Computed values

Formula, Symmetry, Case, Method, Remark, Result
CH3NC(CH3)NC* → CH2NC(CH3)NC* + H* on Ir(111), -, -, rev-vdW-DF2, -, "d_TS(C-H), breaking bond 1.47 Å; rigid-slab imaginary frequency at the first-order saddle point, given as a positive number 737 1/cm; net Bader charge of the adsorbate at the transition state -0.40 e; ZPE(TS) − ZPE(reactant state) -0.14 eV"
cassiterite (tin dioxide), -, "Zn-for-Sn substitution neighboring a H interstitial defect, charge -1, atom: O with 1 H at 0.99 Å, 2 Sn at 2.10 to 2.14 Å and 1 Zn at 2.35 Å, 1.0 Å from the defect", PBEsol ΔSCF on r²SCAN geometries, such values missed their lab check, O 1s XPS chemical shift relative to the defect-free host 1.07 eV
the gas-phase dissociative electron attachment e⁻ + InCl2(OCH2CF3) → InCl2⁻ + OCH2CF3, -, -, B2GP-PLYP-D3(BJ)//ωB97X-D3(BJ), not checked against measurements, reaction threshold energy from thermochemistry at 0 K -0.19 eV
gas-phase reaction Ru(C2H5)Cp(CO)2 + SiH(NH2)3 → RuH(C2H5)(CO)2 + Si(NH2)3(cyclo[CHCHCHCHCH]), -, second reactant: a molecular model of a hydride on nitride; surface modeled: silicon nitride, transition-state theory with Eckart tunneling on ωB97M-V//ωB97X-D3(BJ), "not checked against measurements; another of the model's groups binds in the highest saddle, which may lie too low", log10 of the fraction of collisions leading to reaction at 100 °C (high-pressure limit) -29.6; log10 of the fraction of collisions leading to reaction at 200 °C (high-pressure limit) -25.0; log10 of the fraction of collisions leading to reaction at 300 °C (high-pressure limit) -21.9; log10 of the fraction of collisions leading to reaction at 400 °C (high-pressure limit) -19.8
an isolated pair of neutral Ar and Sc atoms, -, "lowest electronic state found, positive if the Sc end is positive", scalar-relativistic r²SCAN, -, μ at 0.5 Å separation 3.17 D; μ at 0.6 Å separation 0.41 D; μ at 0.7 Å separation 0.54 D; μ at 0.8 Å separation 0.97 D; μ at 0.9 Å separation 1.04 D; μ at 1 Å separation 0.88 D
tetragonal strontium titanate, I4/mcm, "Mg-for-Ti substitution, charge -1, spin 1/2, about C1 symmetry, nucleus: O with 1 Ti at 1.95 Å, 1 Mg at 2.10 Å and 2 Sr at 2.57 to 2.61 Å, with the most spin", HSE06, this charge is never the stable one; some of the distortion may be the host's own, p contribution to the site's PAW-sphere spin magnetisation 0.440 electrons
TaN, P-6m2, "free-standing 1.27 nm thick (10-10) film, 10 atomic layers, unlike faces with the top one Ta-terminated, 300 K, current along [0001]", r2SCAN, not checked against measurements; a slightly lower magnetic state may exist, ballistic conductance per width G/W at -0.2 eV relative to the Fermi level 8.44 G₀/nm; ballistic conductance per width G/W at -0.1 eV relative to the Fermi level 7.11 G₀/nm; ballistic conductance per width G/W at +0.1 eV relative to the Fermi level 4.71 G₀/nm; ballistic conductance per width G/W at +0.2 eV relative to the Fermi level 4.15 G₀/nm
interstitial O in amorphous In-Ga-Zn oxide (In:Ga:Zn = 4:1:1), -, "at a site where it rests at charge 0 as a peroxide ion, with O bonded to In at 2.12 Å, In at 2.29 Å, and O bonded to Ga at 2.07 Å, In at 2.17 Å, In at 2.49 Å", DD-PBE0, "a learned potential made the glass; not checked against measurements, and a related check on crystals missed; one site in one model; includes a lasting rearrangement of the glass", E_c − ε(0/2−) 1.16 eV; ε(0/2−) − E_v 1.82 eV
titanium–cadmium neutral-atom pair in isolation, -, "unrestricted formalism, lowest electronic state obtained", scalar-relativistic r²SCAN, -, ⟨S^2⟩ at 0.3 Å separation 0.00; ⟨S^2⟩ at 0.35 Å separation 0.00; ⟨S^2⟩ at 0.4 Å separation 2.00; ⟨S^2⟩ at 0.45 Å separation 2.02; ⟨S^2⟩ at 0.5 Å separation 2.01; ⟨S^2⟩ at 0.6 Å separation 6.02
cobalt, P63/mmc, "(0001) cleavage with Ag replacing Co atoms at the fracture plane, silver sheet concentration 4.78/nm², equivalent to 1 in every 4 primitive planar cells, neutral supercell, split at an interlayer distance of 1.98 Å", r²SCAN+rVV10 on rescaled PBEsol geometries, not checked against measurements, "change in unrelaxed cleavage energy per Ag atom with respect to the pristine crystal -0.80 eV; peak tensile stress in unrelaxed cleavage, approximated by the stress at PBEsol's peak-stress opening 32.0 GPa; relative change in peak traction with respect to the pure crystal, estimated at the PBEsol peak opening -13.0 %"
beta-gallium oxide, C2/m, "Ti-for-Ga substitution neighboring an O self-interstitial, most favourable atomic arrangement for each defect charge", HSE06, the pair may not be bound; not checked against measurements, relaxation volume in charge state +2 with the Fermi level at the valence band maximum 9.1 Å3; relaxation volume in charge state +2 with the Fermi level at the conduction band minimum 24.0 Å3
low-cristobalite SiO2(101) (single-silanol coverage: 4.9 nm⁻²), -, "band of the antisymmetric Mo-Cl stretch of Cl bonded to Mo (the higher in wavenumber of 2 such; one mode per cell) at the reacting site before the step O-MoCl4* + H2O + H2O → O-MoCl3(OH)* + HCl + H2O (earlier: MoCl5 binds at O-H and loses Cl as HCl), 1.6 nm² surface cell", PBEsol, not checked against measurements, out-of-plane IR intensity per cell 0.2 km/mol
NbH2 adspecies on the Si termination of NbSi2(10-12), -, -, rev-vdW-DF2, the surface itself rearranges, shortest adsorbate-to-substrate Nb–Si bond distance 2.52 Å; shortest bond between an Nb atom of the adsorbate and an Nb atom of the surface 2.71 Å; shortest adsorbate-to-substrate H–Nb bond distance 1.96 Å; longest intra-adsorbate Nb-H bond length 2.11 Å
uncovered (0001) face of ruthenium, -, "surface Ru atom (bonded to H and 9 Ru, and to C of the adsorbate; level with the adsorbate-free surface's top heavy atom; one of 2 alike) beside intact adsorbed Ta(NMe2)5, surface coverage 0.99 nm⁻²", r²SCAN ΔSCF on r²SCAN+rVV10 geometries, "its lab check passed, but had no case like this; at best metastable, as a reacted form is lower", "Ru 3d5/2 BE (vs. E_F, one-point calibration to experiment) 279.70 eV; Ru 3d5/2 binding energy shift relative to the substrate peak -0.30 eV; ΔBE_initial(Ru 3d5/2) vs. substrate peak -0.28 eV; final-state relaxation term in BE(Ru 3d5/2) − BE(substrate Ru 3d5/2) -0.02 eV"
gaseous LuCl, -, name: lutetium monochloride, ωB97M-V//ωB97X-D3(BJ), -, spin degeneracy of the electronic ground state 1
Rh-site Ti at the [1-10] symmetric tilt Σ3 (112) grain boundary in CsCl-type RhAl, -, "site of lowest segregation energy, one solute atom per 0.87 nm²", r2SCAN, -, d_min(Ti-Rh) at the Ti solute 2.47 Å; d_min(Ti-Al) at the Ti solute 2.65 Å; Ti solute charge from Bader analysis 1.10 e; on-site moment of the Ti solute by Hirshfeld population analysis 0.81 μB; volume of the Voronoi polyhedron around the Ti solute 14.6 Å3
fcc Cu(111) / ~5 Å melt-quenched TaN / fcc Cu(111) junction, -, "mean of 3 small samples, listed from the bottom up, close-packed rows parallel, the two leads aligned", r²SCAN + Landauer transport, this method missed its lab check on sharp joins of pure metals; a learned potential made the glass; the film has reacted with the leads, resistance–area product (RA) 1.96 fΩ m²
dimolybdenum nitride, I41/amd, Ru-for-N substitution, PBEsol on r²SCAN geometries, "not checked against measurements; the host's order may not be its lowest; the perfect host can distort, which makes this less sure", dissolution energy of Ru with bulk Ru and N2 as reference states 6.64 eV
polar orthorhombic (Pca21) Hf0.5Zr0.5O2 with Ga on 18.8% of the cation sites and compensating vacancies on 4.69% of the O sites, -, "stress-free, one quasi-random Hf13Zr13Ga6O61 cell, uniform polarization reversal through the tetragonal structure", r²SCAN+rVV10, not checked against measurements; the tetragonal structure is distorted; the reversed state isn't stable, kinetic barrier to reach the tetragonal polymorph 9.2 meV per formula unit
gas-phase dissociation InF3(thf) → InF3 + THF, -, thf: tetrahydrofuran, ωB97M-V//ωB97X-D3(BJ), not checked against measurements, energy required to break the bond at T = 0 K 1.34 eV
aqueous [Ce(C2H4O2)(OH)(H2O)7]³⁺, -, "capped square antiprismatic, singlet, ligand bound by 1 carboxyl O, protonated at carboxyl O; ligand, in any protonation state: acetate", B3LYP-D4/C-PCM with 12 explicit outer waters, -, average bond distance between Ce and the carboxyl O of the ligand 2.606 Å; mean bond length ⟨Ce–OH⟩ 2.060 Å; average Ce–O_w bond distance 2.536 Å; number of solute–outer water hydrogen bonds with the solute as donor 13; number of H-bonds accepted by the solute from the outer waters 4
IGZO, P2/m, "Sn-for-In substitution neighboring a Ga vacancy defect, no cation disorder, lowest-energy defect geometry at each charge", DD-r²SCAN, the supercell may bias an open shell's anisotropy; not checked against measurements, "slope of defect formation energy vs. (001) biaxial tensile strain, charge state -1, Fermi level at VBM -89 meV/%; strain derivative of the defect formation energy under uniaxial tension along [100], charge state -1, Fermi level at the VBM -11 meV/%"
hydrogen-passivated Si0.5Ge0.5(100)-(2×1) surface with a single H on every dimer atom, -, "reaction AsH3 → AsH2* + H* (opening one of the surface's Si-Ge bonds), surface cell area 1.22 nm²", ωB97M-V//r²SCAN+rVV10, r2SCAN+rVV10 missed its lab check on barriers; one random arrangement of the alloy, reaction barrier from the adsorbed state 2.04 eV; E_TS relative to the separated reactants 1.73 eV
reaction TiCpCl3* → Ti(cyclo[CCHCHCHCH])Cl3* + H* on Al-terminated Al3Ti(110), -, -, r²SCAN+rVV10//rev-vdW-DF2, this method puts whole depositions too far uphill; may include the slab's own magnetism, Δ_rE for separately adsorbed species -0.30 eV